Calculations on Ga4PAsSb2 (Amm2, #38) with r²SCAN+D4 yield an electron effective mass of 0.06 m_e.

Calculations on In3GaSe3S (Cm, #8) (pressure: 2 GPa) with HSE06+D3(BJ) (remark: without LO-TO splitting) yield a highest zone-center phonon of 308 cm-1.

With r²SCAN+SOC, we obtain for K2SnHfSe4 (P2/m, #10) ([100], [010] shear strain component = +2.25%) an energy relative to the unstrained cell of 1.408 meV/atom and a shear stress of 0.711 GPa.

Calculations on La2TeSeHF (Imm2) with PET-MAD-S 1.6 (machine-learned potential) yield a volume of 22.3 Å³/atom.

With PET-MAD-S 1.6 (machine-learned potential), we obtain for NaN3 (I4/mcm, #140) a formation energy of -0.15 eV/atom. Experimentally, NaN3 (R-3m) has a formation enthalpy of 22 kJ/mol (298 K).

With optB88-vdW, we obtain for AlNbO4 (F-43m) a formation energy of -2.99 eV/atom.

Calculations on Ca2In2S5 (P-3m1, #164) (ε_biax = +1.6% in the (0001) plane, all other strains zero) with PET-MAD-S 1.6+D3(BJ) (machine-learned potential) (remark: without LO-TO splitting) yield a highest zone-center phonon of 397 cm-1.

Calculations on LiAlS2 (R-3m, #166) with PET-MAD-S 1.6 (machine-learned potential) yield a volume of 19.4 Å³/atom.

With r²SCAN+rVV10, we obtain for CuAu2Zn (I-4m2, #119) a density of states within about 0.2 eV of the Fermi level of 0.279 states/eV per atom and a mean Fermi velocity of 11.91 10⁵ m/s.

Calculations on Cd4HgS5 (I-4m2, #119) with CAM-B3LYP yield a calculated smallest direct gap of 4.189 eV.

With GGA-PBEsol, we obtain for Ti5Ru (P4/mmm) a bulk modulus of 139 GPa.

Calculations on GaAl2As2Sb (I-4m2) with PET-OMat-S (machine-learned potential) yield a shear modulus (Hill average) of 33.54 GPa, a Young's modulus (Hill average) of 84.12 GPa, an elastic constant C11 of 108.1 GPa, an elastic constant C12 of 21.48 GPa, an elastic constant C13 of 41.58 GPa and an elastic constant C33 of 87.48 GPa.

With vdW-DF-cx, we obtain for NaBrCl2 (R-3m, #166) an electron effective mass of 0.96 m_e.

Calculations on MgSiF6 (R-3, #148) with r²SCAN+D4+SOC yield an electron effective mass of 0.56 m_e.

Calculations on GaAl2NP2 (Imm2, #44) with r²SCAN+D3(BJ) yield a calculated band gap of 0.88 eV.

Calculations on Ag6In (C2/m) with GGA-PBEsol yield a volume of 17.3 Å³/atom.

With HSE, we obtain for InGaAl2Sb4 (C2/m) a formation energy of 0.03 eV/atom.

Calculations on Rb2TaSCl5 (I4mm, #107) with WC (remark: doubtful) yield a hole mass (harmonic mean over directions) of 1.949 m_e.

With rVV10, we obtain for MoTaSe4 (P-6m2, #187) a lowest optical phonon at the zone centre (negative if imaginary) of 19.61 cm⁻¹.

With DFT-LDA, we obtain for Hf3Co (P4/mmm, #123) a density of states within about 0.2 eV of the Fermi level of 1.076 states/eV per atom and a mean Fermi velocity of 3.128 10⁵ m/s.

With r²SCAN, we obtain for Rb2KNaAu4Se2S2 (Imm2, #44) an electron effective mass of 0.42 m_e.

Calculations on Nb2MoRu4Ir (P4/mmm, #123) with GGA-PBEsol yield a volume of 14.6 Å³/atom.

With rVV10, we obtain for Sn3S5Se (P31m, #157) (+1.5% equibiaxial strain in (0001)) a lowest optical phonon at the zone centre (negative if imaginary) of 61.45 cm⁻¹.

Calculations on WOF3 (Cmcm, #63) with r²SCAN+rVV10 yield a lattice constant b of 5.514 Å, a lattice constant c of 5.498 Å, a density of 6.923 g/cm³, a mean distance to the nearest neighbour of 1.892 Å and a mean distance from F to its nearest neighbour of 1.925 Å.

With HSE, we obtain for Na2BrI (R-3m, #166) a lowest optical phonon at the zone centre (negative if imaginary) of 57.01 cm⁻¹.

Calculations on AuGaSn (F-43m, #216) with rev-vdW-DF2 yield a density of states within about 0.2 eV of the Fermi level of 0.364 states/eV per atom and a mean Fermi velocity of 10.44 10⁵ m/s.

Calculations on MgYPt4 (F-43m, #216) (cell parameters taken from MgYNi4) with PBEsol+SOC yield a density of states within about 0.2 eV of the Fermi level of 0.476 states/eV per atom.

Calculations on GeO2 (I-4m2, #119) with GGA-PBEsol yield a highest zone-centre vibration of the computed cell of 912.9 cm⁻¹.

With HSE, we obtain for ScMoV4 (F-43m) a formation energy of 0.16 eV/atom.

Calculations on Na3PTe4 (I-43m) with r²SCAN yield a lattice constant a of 7.884 Å, a density of 4.136 g/cm³ and a mean distance to the nearest neighbour of 2.758 Å.

With SevenNet-l3i5 (machine-learned potential), we obtain for CaSb2S3O (Cm, #8) a lowest optical phonon at the zone centre (negative if imaginary) of -109.2 cm⁻¹.

Calculations on BaSrLaNbO6 (Cm, #8) with MACE-MPA-0 (machine-learned potential) yield a formation energy of -3.13 eV/atom.